- MoOF4 + H2O2 → MoO(OOH)F3 + HF TS (protolysis, gas phase), along the singlet reaction coordinate: ωB97X-D3(BJ) Mo-F distance (breaking bond) 2.20 Å, Mo-F Mayer bond order (breaking bond) 0.42, H-O distance (breaking bond) 1.19 Å, H-O Mayer bond order (breaking bond) 0.49, Mo-O distance (forming bond) 2.11 Å, Mo-O Mayer bond order (forming bond) 0.61
- protolytic ligand substitution of MoF5(g) with (CH3)3CNH2(g) that produces Mo((CH3)3CNH)F4(g) and releases HF(g): ωB97X-D3(BJ) Mo-F distance (reacting bond in the first reactant) 1.81 Å, Mo-F Mayer bond order (reacting bond in the first reactant) 0.96, Hirshfeld charge on the Mo in the first reactant 1.08 e, H-N distance (reacting bond in the second reactant) 1.02 Å, H-N Mayer bond order (reacting bond in the second reactant) 0.99